Simulation summary

According to r²SCAN+U, Sm3FeO6 [Cmc21] (remark: 4f levels left out) has a calculated minimum direct band gap of 3.50 eV.

According to DFT-r2SCAN, pyrochlore Cd2Ru2O7 has a calculated minimum direct band gap of 0.50 eV.

At the DFT-r2SCAN level, tetragonal RhNbO4 [#109] shows a calculated minimum direct band gap of 1.24 eV.

At the DFT-r2SCAN level, rhombohedral CoGaV3Se8 [#160] shows a calculated minimum direct band gap of 0.68 eV.

According to r²SCAN+rVV10, monoclinic Tl2(C2H2O4)(C2O4) [#14] has a calculated minimum direct band gap of 3.29 eV and a calculated E_gap with SO coupling of 3.09 eV.

At the DFT-r2SCAN level, hexagonal Sr2CuZn2P3 [#194] shows a calculated minimum direct band gap of 0.52 eV.

According to DFT-r2SCAN, tetragonal NbBO4 [#141] has a calculated minimum direct band gap of 3.13 eV.

At the DFT-r2SCAN level, tetragonal CdSiN2 [#122] shows a calculated minimum direct band gap of 2.72 eV.